DFT results

| Formula | Space group | Theory | Result |
|---|---|---|---|
| SrScGa | P4/nmm, No. 129 | r²SCAN | Sr-site V_zz -0.49 ×10²¹ V/m²; (V_xx − V_yy)/V_zz at the Sr site 0.00; magnitude of e²qQ/h at the Sr site 3.64 MHz; highest pure quadrupole resonance frequency of strontium 0.606 MHz; Sc-site V_zz 2.88 ×10²¹ V/m²; (V_xx − V_yy)/V_zz at the Sc site 0.00 |
| LiB₆O₉F | Pna2₁, No. 33 | r²SCAN | Li-site V_zz 0.091 ×10²¹ V/m²; (V_xx − V_yy)/V_zz at the Li site 0.79; magnitude of e²qQ/h at the Li site 0.088 MHz; highest pure quadrupole resonance frequency of lithium 0.048 MHz; F-site V_zz 14.0 ×10²¹ V/m²; (V_xx − V_yy)/V_zz at the F site 0.11 |
| Nb₂MoIr | P4/mmm, No. 123 | r²SCAN | Nb-site V_zz -0.68 ×10²¹ V/m²; (V_xx − V_yy)/V_zz at the Nb site 0.87; magnitude of e²qQ/h at the Nb site 5.24 MHz; highest pure quadrupole resonance frequency of niobium 0.818 MHz; Mo-site V_zz -5.82 ×10²¹ V/m²; (V_xx − V_yy)/V_zz at the Mo site 0.00 |
| Mg4Pd2In5 | P2/m | r²SCAN | Pd-site V_zz -2.76 ×10²¹ V/m²; (V_xx − V_yy)/V_zz at the Pd site 0.51; magnitude of e²qQ/h at the Pd site 44.1 MHz; highest pure quadrupole resonance frequency of palladium 12.6 MHz |